DFT results

With r²SCAN with semicore states, we obtain for a Zn atom (bonded to 4 O at 1.94 to 2.18 Å) in low-density amorphous InGaZnO4 (5.24 g/cm³) (defect-free, melt-quenched sample 8) (remark: such values missed their lab check; a learned potential made the glass) a nuclear quadrupole coupling constant C_Q of ⁶⁷Zn of 35.3 MHz.